First-principles data

With DFT (PBEsol), we obtain for In<sub>Pb</sub> (next to 1 Se and 5 Te) in Pb<sub>4</sub>SeTe<sub>3</sub> (P-1) (1 in every 16 substituted) a substitutional energy of 0.5 eV. Calculations on V<sub>N</sub><sup>×</sup> (next to 2 Ti and 4 Zr) in TiZr<sub>3</sub>N<sub>4</sub> (Cmmm) (vs. pure elements, 32 atoms/cell) with r2SCAN meta-GGA yield an energy of formation of 3.2 eV. With r2SCAN+rVV10, we obtain for Li substituting for In in InN (F-43m) (1 in 27) (remark: doubtful: the moment doesn't fit the electron count, so bands are partly filled on this k-mesh) a net spin magnetic moment per cell of 1.772 Bohr magnetons and a maximum spin magnetic moment on a single atom of 0.274 Bohr magnetons. Calculations on V<sub>2</sub>Ni<sub>2</sub>O<sub>7</sub> (C2/c) with r2SCAN meta-GGA (remark: not the ground state) yield an incompressibility of 97 GPa. With r2SCAN meta-GGA, we obtain for a (110) slab of chalcopyrite ZnSiSb<sub>2</sub> (8.5-Å-thick slab) a surface energy per unit area of 0.6 J/m2. Calculations on AlPdCoSc (F-43m) with DFT (PBEsol) yield an a-axis lattice constant of 6.121 Å, a crystal density of 6.874 g/cc, a ⟨d<sub>NN</sub>⟩ of 2.650 Å and a minimum atomic pair distance r<sub>min</sub> of 2.650 Å. With HSE06 hybrid DFT, we obtain for a (10-10) film of MgSc2B6 (about 14 Å thick ({11-20} on the underlying hexagonal axes), with Y for the outermost Sc) a calculated E<sub>gap</sub> of 0.0 eV. With DFT (PBEsol), we obtain for a neutral Mo vacancy (site 2 of 4) in Mo15Co (Pm-3m) (32-atom cell, Mo-rich) an energy of formation of 3.1 eV. Calculations on RuY<sub>3</sub>Ba (Pmma) with PET-MAD-S 1.6 (machine-learned potential) (remark: without LO-TO splitting) yield a maximum zone-center phonon frequency (no LO-TO splitting) of 205 cm-1. With r2SCAN meta-GGA, we obtain for As<sub>Sn</sub> (4-fold site) in Sn<sub>3</sub>Mg<sub>4</sub>Sr<sub>2</sub>Ge (C222) (1 in every 9 substituted) a density of states within about 0.4 eV of the Fermi energy of 0.248 states/eV per atom. Calculations on a (100) slab of Sc<sub>3</sub>Se (I-4) (11.0-Å-thick slab) with HSE06 hybrid DFT yield a calculated E<sub>gap</sub> of 0.0 eV. With optB88-vdW, we obtain for a neutral H interstitial in Sc6RuP2 (P31m) (27-atom cell) a density of states within about 0.4 eV of the Fermi energy of 0.951 states/eV per atom. With SCAN+rVV10, we obtain for V<sub>Cs</sub><sup>×</sup> in GaCsSe<sub>2</sub> (C2) (vs. pure elements, 32 atoms/cell) (remark: doubtful: it includes the strain energy of another functional's geometry) an energy of formation of 4.1 eV. With SCAN+rVV10, we obtain for a (10-10) slab of Sn<sub>2</sub>Pd<sub>6</sub>Sc (P-62m) (19.4-Å-thick slab) (remark: doubtful: it includes the strain energy of another functional's geometry) a surface energy per unit area of 1.4 J/m2. With DFT (PBEsol), we obtain for Sc<sub>2</sub>MgGe<sub>2</sub> (P4/mbm) an enthalpy of formation of -0.8 eV per atom. Calculations on a (10-10) slab of Al<sub>3</sub>Pd<sub>2</sub>IrY<sub>3</sub> (P-62m) (12.1-Å-thick slab) with HISS yield a calculated E<sub>gap</sub> of 0.0 eV. With DFT (PBEsol), we obtain for ZnLiFrPo<sub>2</sub> (I-4m2) a lowest optical-branch frequency at the BZ center (negative for an imaginary mode) of 43.78 cm-1. Calculations on V<sub>Zr</sub><sup>×</sup> (13-fold site) in ZrSc<sub>3</sub>O (Cm) (vs. pure elements, 30 atoms/cell) with MACE-MPA-0 (machine-learned potential) yield an energy of formation of 1.8 eV. With HSE06 hybrid DFT, we obtain for a (110) slab of Al<sub>2</sub>MnV (F-43m) (12.4-Å-thick slab) (remark: doubtful) a work function Φ of 4.3 eV. Calculations on a (100) slab of tetragonal TaAgO<sub>3</sub> (5.5-Å-thick slab) with HSE06 hybrid DFT yield a calculated lowest direct band-gap energy E<sub>dir</sub> of 4.111 eV. Calculations on a (110) slab of AgZrHf (I4mm) (11.3-Å-thick slab) with r2SCAN meta-GGA yield a ⟨d<sub>NN</sub>⟩ of 2.918 Å, a geometric slab thickness excluding atomic radii of 9.044 Å and a minimum atomic pair distance r<sub>min</sub> of 2.862 Å. Calculations on Ga substituting for Al in AgAlSiS4 (I-4) (1 in 5) with HSE06 hybrid DFT yield a calculated widest DOS gap near the Fermi level E<sub>F</sub> of 3.907 eV and a calculated E<sub>LUMO</sub> − E<sub>HOMO</sub> of 3.907 eV. With r2SCAN meta-GGA, we obtain for a (11-20) slab of NbTaCr<sub>2</sub>C<sub>4</sub> (R-3m) (6.1-Å-thick slab) a density of states within about 0.2 eV of the Fermi energy of 0.408 states/eV per atom, an electron spin polarization in an energy window around E<sub>F</sub> of 61.35 % and a maximum spin magnetic moment on a single atom of 2.607 Bohr magnetons. With rMS-RPBEl, we obtain for Sn<sub>Zn</sub> in Zn<sub>2</sub>AgLa (Fm-3m) (1 in every 16 substituted) (remark: doubtful: it includes the strain energy of another functional's geometry) a substitutional energy of -0.4 eV.